Computed values

Compound & Space group & System & measured & Theory & Remark & Surface energy [J/m²] \\
\hline
GaBSb2 & R3m & (11-20) surface, 4.0 Å film & - & GGA-PBEsol & - & 0.5 \\
TaNbCN & P3m1 & (11-20) surface, 6.0 Å film & - & GGA-PBEsol & - & 3.3 \\
θ-Al2O3 & C2/m & (110) surface, 11.3 Å film & Al2O3 (phase not stated): mean surface energy = 0.905 J/m² (polycrystal) & GGA-PBEsol & - & 2.4 \\
HfO2 & P42/nmc & (100) surface, 3.6 Å film & - & SevenNet-0 (machine-learned potential) & - & 0.9 \\
(110)-oriented copper surface & - & 8.9 Å thick layer & Cu (Fm-3m): mean surface energy = 1.67 J/m² & PBEsol+D3(BJ) & doubtful: it includes the strain energy of another functional's geometry & 2.8 \\
sinoite (disilicon dinitride oxide) & - & (010) surface, 11.0 Å thick layer & - & GGA-PBE & doubtful: it includes the strain energy of another functional's geometry & 2.0 \\
(101)-oriented copper(II) oxide surface & #131 & 10.1 Å thick layer & - & GGA-PBE & - & 0.8 \\
(001)-oriented europium monosulfide surface & #225 & 8.6 Å thick layer & - & GGA-PBEsol & - & 0.6 \\
(001)-oriented TiGe2O6 surface & #5 & 17.3 Å thick layer & - & r2SCAN+rVV10 & doubtful: it includes the strain energy of another functional's geometry & 0.9 \\
(010)-oriented Cd5HgSe3Te3 surface & #8 & 13.4 Å thick layer & - & GGA-PBE & doubtful: it includes the strain energy of another functional's geometry & 0.2 \\
NiCu6 & C2/m & (100) surface, 4.1 Å film & - & GGA-PBEsol & - & 1.8 \\
(110)-oriented Ti3CoPd2Ge3 surface & #38 & 3.5 Å thick layer & - & r²SCAN & doubtful: it includes the strain energy of another functional's geometry & 1.9 \\
Na2SeO4 & Fddd & (010) surface, 7.8 Å film & - & r²SCAN & - & 0.5 \\
cooperite (platinum monosulfide) & - & (101) surface, 9.2 Å thick layer & - & RPBE & doubtful: it includes the strain energy of another functional's geometry & 0.6 \\
(100)-oriented copper germanium telluride surface & #44 & 4.3 Å thick layer & - & rev-vdW-DF2 & doubtful: it includes the strain energy of another functional's geometry & 0.4 \\
(010)-oriented Sr2PbO4-type cadmium orthostannate surface & - & 10.0 Å thick layer & - & LDA & doubtful: it includes the strain energy of another functional's geometry & 1.1 \\
ferrite (elemental iron) & - & (001) surface, 14.2 Å thick layer & Fe (δ, Im-3m): mean surface energy = 2.08 J/m² (at the melting point) & RPBE & doubtful: it includes the strain energy of another functional's geometry & 2.4 \\
YNiC2 & Amm2 & (010) surface, 6.7 Å film & - & GGA-PBEsol & - & 2.4 \\
(10-10)-oriented wurtzite cadmium(II) selenide surface & - & 11.4 Å thick layer & - & MS2 & doubtful: it includes the strain energy of another functional's geometry & 0.3 \\
B20 PtAl & P213 & (001) surface, 9.8 Å film & - & MEAM (force field) & - & 1.4 \\
(010)-oriented cotunnite-type calcium dihydride surface & - & 7.1 Å thick layer & - & LDA & doubtful: it includes the strain energy of another functional's geometry & 0.8 \\
(010)-oriented TiGeSi surface & #43 & 10.8 Å thick layer & - & PET-OMat-S (machine-learned potential) & - & 1.5 \\
stishovite (silicon dioxide) & - & (100) surface, 10.5 Å thick layer & SiO2 (amorphous): mean surface energy = 0.26 J/m² (siloxane (Si-O-Si) surface) & r²SCAN & - & 1.4 \\
(010)-oriented monoclinic calcium acetylide-II surface & - & 4.1 Å thick layer & - & GGA-PBE & doubtful: it includes the strain energy of another functional's geometry & 0.7 \\
Ni2Cu3 & Immm & (001) surface, 12.7 Å film & - & GGA-PBE & - & 2.3 \\
(010)-oriented Al6As3SbP2 surface & #8 & 18.1 Å thick layer & - & GGA-PBEsol & - & 0.9 \\
(100)-oriented CoCuGe2 surface & #31 & 5.2 Å thick layer & - & r²SCAN & - & 1.4 \\
(0001)-oriented dhcp aluminium surface & - & 6.9 Å thick layer & Al (Fm-3m): mean surface energy = 1.14 J/m² (in ultra high vacuum or helium) & GGA-PBE & doubtful: it includes the strain energy of another functional's geometry & 0.8 \\
(110)-oriented Pb7S6Se surface & #12 & 8.3 Å thick layer & - & LDA & doubtful: it includes the strain energy of another functional's geometry & 0.5 \\
Al2BAs3 & P3m1 & (11-20) surface, 3.8 Å film & - & PET-OMat-S (machine-learned potential) & - & 0.4 \\
(001)-oriented γ-lithium metaaluminate surface & - & 7.9 Å thick layer & - & PBE+D3(BJ) & doubtful: it includes the strain energy of another functional's geometry & 1.9 \\
(100)-oriented CeFeCoGe2 surface & #119 & 6.0 Å thick layer & - & GGA-PBE & doubtful: it includes the strain energy of another functional's geometry & 1.7 \\